First-principles data

Formula, Case, Functional, Remark, Result
bare Rh(111), "Si atom (in ClSi; bonded to Cl, and to 3 Rh of the surface) of reacted SiCl2 (split into ClSi (on Rh) and Cl (on Rh)), coverage 1.01 per nm²", r²SCAN ΔSCF on r²SCAN+rVV10 geometries, "its lab check passed, but had no case like this; other products may be lower", Si 2p3/2 XPS peak position on a Fermi-referenced binding-energy scale calibrated with one measured line 99.59 eV
W(110) (clean surface), "Si atom (in C3H9Si; bonded to 3 C, and to 3 W of the surface) of the adsorbed product of the step SiMe3(NMe2) → SiMe3* + NMe2*, coverage 0.88 per nm²", PBEsol ΔSCF on r²SCAN+rVV10 geometries, "its lab check passed, but had no case like this; the product may have lower forms", Si 2p3/2 XPS peak position on a Fermi-referenced binding-energy scale calibrated with one measured line 99.98 eV
a-SiO₂ functionalized with OH at 4.1 groups/nm², "Si atom (in C2H8NSi; bonded to 2 H and N, and to O of the surface) of the adsorbed product of the step O-SiH(NMe2)2* → O-SiH2(NMe2)* + MeN=CH2 (earlier: SiH(NMe2)3 binds at O-H and loses NMe2 as HNMe2), coverage 0.69 per nm²", r²SCAN ΔSCF on r²SCAN+rVV10 geometries, "its lab check passed, but had no case like this; one small patch, and a learned potential made the glass; the surface is metastable, as it has a lower form; the product may have lower forms", "Si 2p3/2 core-level binding energy (CLBE, from the surface's pre-adsorption vacuum level, aligned to one measured peak) 107.63 eV; silicon 2p3/2 core-electron binding energy shift (ΔCEBE) from the same level in the substrate -1.23 eV; initial-state component of the Si 2p3/2 binding energy shift with respect to the substrate line -1.24 eV; Si 2p3/2 XPS shift due to final-state effects, measured from the substrate's own peak 0.01 eV"
"bare Si(100), with buckled dimers (p(2×2))", "surface Si atom (bonded to H and 3 Si; 0.2 Å below the adsorbate-free surface's top heavy atom) beside reacted HBr (split into Br (on Si) and H (on Si)), coverage 0.85 per nm²", r²SCAN ΔSCF on r²SCAN+rVV10 geometries, "its lab check passed, but had no case like this; other products may be lower", "Si 2p3/2 core-level binding energy (CLBE, from the surface's pre-adsorption vacuum level, aligned to one measured peak) 104.59 eV; silicon 2p3/2 core-electron binding energy shift (ΔCEBE) from the same level in the substrate 0.35 eV; initial-state component of the Si 2p3/2 binding energy shift with respect to the substrate line 0.12 eV; Si 2p3/2 XPS shift due to final-state effects, measured from the substrate's own peak 0.23 eV"
clean CoSi₂(111) surface with Si–Co–Si trilayer termination, "surface Si atom (bonded to 3 Co and 2 Si, and to N of the adsorbate; 0.1 Å above the adsorbate-free surface's top heavy atom; one of 3 alike) beside intact adsorbed Hf(NEtMe)4, coverage 0.91 per nm²", PBEsol ΔSCF on r²SCAN+rVV10 geometries, "its lab check passed, but had no case like this", Si 2p3/2 XPS peak position on a Fermi-referenced binding-energy scale calibrated with one measured line 99.55 eV; silicon 2p3/2 core-electron binding energy shift (ΔCEBE) from the same level in the substrate -0.02 eV
gaseous trimethylsilane (SiHMe3), "Si atom (bonded to H and 3 C), isolated molecule", HSE06 ΔSCF on r²SCAN+rVV10 geometries, -, silicon 2p3/2 ionisation energy referred to the vacuum level and calibrated against one measured line 105.98 eV; Si 2p3/2 chemical shift referenced to the silicon atom bonded to 4 H in the free SiH₄ molecule -1.12 eV
Mo(110) (clean surface), "Si atom (in SiH; bonded to H, and to 4 Mo of the surface) of reacted SiH2 (split into SiH (on Mo) and H (on Mo)), coverage 0.89 per nm²", RPBE ΔSCF on r²SCAN+rVV10 geometries, "its lab check passed, but had no case like this; other products may be lower", Si 2p3/2 XPS peak position on a Fermi-referenced binding-energy scale calibrated with one measured line 98.74 eV
"Si₃N₄ (amorphous, 4.3 NH₂ + 4.3 NH per nm²)", "surface Si atom (bonded to 3 N, and to O of the adsorbate; 1.4 Å below the adsorbate-free surface's top heavy atom) beside reacted CF3COOH (split into C2F3O2 (on Si) and H (on N)), coverage 0.86 per nm²", r²SCAN ΔSCF on r²SCAN+rVV10 geometries, "its lab check passed, but had no case like this; one small patch, and a learned potential made the glass; the surface is metastable, as it has a lower form; other products may be lower", "Si 2p3/2 core-level binding energy (CLBE, from the surface's pre-adsorption vacuum level, aligned to one measured peak) 106.36 eV; silicon 2p3/2 core-electron binding energy shift (ΔCEBE) from the same level in the substrate 1.13 eV; initial-state component of the Si 2p3/2 binding energy shift with respect to the substrate line 0.71 eV; Si 2p3/2 XPS shift due to final-state effects, measured from the substrate's own peak 0.42 eV"
bare Ru(0001), "Si atom (in ClSi; bonded to Cl, and to 3 Ru of the surface) of reacted Si2Cl6 (split into ClSi (on Ru), 3 × Cl (on Ru) and Cl2Si (on Ru)), coverage 0.99 per nm²", r²SCAN ΔSCF on r²SCAN+rVV10 geometries, "its lab check passed, but had no case like this; other products may be lower", Si 2p3/2 XPS peak position on a Fermi-referenced binding-energy scale calibrated with one measured line 99.83 eV
hydroxylated m-ZrO₂(1̄11) at a bridging OH coverage of 4.5 nm⁻², "Si atom (in SiH2; bonded to 2 H, and to 2 O of the surface) of reacted SiH2Cl2 (split into SiH2 (on O) and 2 × Cl (on Zr)), coverage 0.75 per nm²", HSE06 ΔSCF on r²SCAN+rVV10 geometries, "its lab check passed, but had no case like this; other products may be lower", "Si 2p3/2 core-level binding energy (CLBE, from the surface's pre-adsorption vacuum level, aligned to one measured peak) 106.42 eV"
pristine NiSi(010) in the Pnma setting with b as the smallest lattice parameter, "surface Si atom (bonded to 4 Ni and Si, and to O of the adsorbate; 0.1 Å above the adsorbate-free surface's top heavy atom) beside reacted SOCl2 (split into OS (on Ni and Si) and 2 × Cl (on Si)), coverage 0.89 per nm²", PBEsol ΔSCF on r²SCAN+rVV10 geometries, "its lab check passed, but had no case like this; the thin slab distorts; the surface is metastable, as it has a lower form; other products may be lower", Si 2p3/2 XPS peak position on a Fermi-referenced binding-energy scale calibrated with one measured line 99.89 eV; silicon 2p3/2 core-electron binding energy shift (ΔCEBE) from the same level in the substrate 0.12 eV
"clean, distorted cubic TaN(100) surface", "Si atom (in C6H15NSi; bonded to H and N, and to N and 3 Ta of the surface) of reacted SiH3(NiPr2) (split into C6H16NSi (on N and Ta) and H (on Ta)), coverage 0.65 per nm²", r²SCAN ΔSCF on r²SCAN+rVV10 geometries, "its lab check passed, but had no case like this; the thin slab distorts; the surface is metastable, as it has a lower form; the slab is probably too thin, so it may be 0.4 eV off; other products may be lower", Si 2p3/2 XPS peak position on a Fermi-referenced binding-energy scale calibrated with one measured line 100.65 eV
gaseous diiodosilane (SiH2I2), "Si atom (bonded to 2 H and 2 I), isolated molecule", RPBE ΔSCF on r²SCAN+rVV10 geometries, -, silicon 2p3/2 ionisation energy referred to the vacuum level and calibrated against one measured line 107.84 eV; Si 2p3/2 chemical shift referenced to the silicon atom bonded to 4 H in the free SiH₄ molecule 0.74 eV
amorphous InGaZnO4 with 6.9 OH per nm², "Si atom (in Cl3Si; bonded to 3 Cl, and to O of the surface) of reacted SiCl4 (split into Cl3Si (on O) and Cl (on Ga)), coverage 0.86 per nm²", HSE06 ΔSCF on r²SCAN+rVV10 geometries, "its lab check passed, but had no case like this; one small patch, and a learned potential made the glass; the surface is metastable, as it has a lower form; other products may be lower", "Si 2p3/2 core-level binding energy (CLBE, from the surface's pre-adsorption vacuum level, aligned to one measured peak) 108.46 eV"
bare MgO(100), "Si atom (bonded to 3 H and N, and to O of the surface) of intact adsorbed SiH3(NiPr2), coverage 0.71 per nm²", r²SCAN ΔSCF on r²SCAN+rVV10 geometries, "its lab check passed, but had no case like this", "Si 2p3/2 core-level binding energy (CLBE, from the surface's pre-adsorption vacuum level, aligned to one measured peak) 105.11 eV"
bare Pd(111), "Si atom (in C3H9Si; bonded to 3 C, and to Pd of the surface) of the adsorbed product of the step SiMe3(NMe2) → SiMe3* + NMe2*, coverage 0.95 per nm²", RPBE ΔSCF on r²SCAN+rVV10 geometries, "its lab check passed, but had no case like this; the product may have lower forms", Si 2p3/2 XPS peak position on a Fermi-referenced binding-energy scale calibrated with one measured line 99.29 eV
Ir(111) (clean surface), "Si atom (bonded to O and 3 C) of intact adsorbed SiMe3(OMe), coverage 0.98 per nm²", r²SCAN ΔSCF on r²SCAN+rVV10 geometries, "its lab check passed, but had no case like this", Si 2p3/2 XPS peak position on a Fermi-referenced binding-energy scale calibrated with one measured line 100.80 eV